DFT results

PET-OMat-S (machine-learned potential) gives rhombohedral La4AsSe3 (R-3m, rhombohedral) a bulk modulus of 66 GPa.
r²SCAN gives orthorhombic PbPt10Ge (Pmmm, orthorhombic) a bulk modulus of 223 GPa.
PET-OMat-S (machine-learned potential) predicts that tetragonal Ru5CrSi4 (P4/mmm, tetragonal) (remark: not the ground state) has a bulk modulus of 237 GPa.
PBEsol gives IrAuS4 (P2/m) a bulk modulus of 64 GPa.
SevenNet-l3i5 (machine-learned potential) gives rhombohedral GaAg2CuLa4 (R-3m, rhombohedral) a bulk modulus of 47 GPa.
PBEsol gives monoclinic PtCo3Fe (P2_1/m, monoclinic) a bulk modulus of 227 GPa.
MACE-MPA-0 (machine-learned potential) gives trigonal ZnHg2SeTe2 (P3m1, trigonal) a bulk modulus of 39 GPa.
PET-MAD-S 1.6 (machine-learned potential) predicts that BaCaHgAs2 (Cmc21) has a bulk modulus of 42 GPa.
PBEsol gives hexagonal IrSr3 (P6_322, hexagonal) a bulk modulus of 23 GPa.
GFN1-xTB (tight binding) predicts that trigonal ordered WS0.5Se1.5 (P3m1, trigonal) has a bulk modulus of 57 GPa.
rev-vdW-DF2 predicts that tetragonal MoCu2Te4 (I-42m, tetragonal) has a bulk modulus of 27 GPa.
PET-OMat-S (machine-learned potential) predicts that Ca2CoWO6 (Fm-3m) has a bulk modulus of 149 GPa.
PET-OMAD-S (machine-learned potential) gives hexagonal Mg3N2 (magnesium nitride) (P6_3/mmc, hexagonal) a bulk modulus of 112 GPa.
MACE-MPA-0 (machine-learned potential) gives tetragonal ErPSe4 (I4_1/amd, tetragonal) (remark: doubtful: it relaxed to a cell whose proportions differ from the given one's by over 8%) a bulk modulus of 28 GPa.
r²SCAN gives L12 SnPd3 (Pm-3m, cubic) a bulk modulus of 168 GPa.
r²SCAN gives Pt3Ag5 (P4/mmm) a bulk modulus of 147 GPa.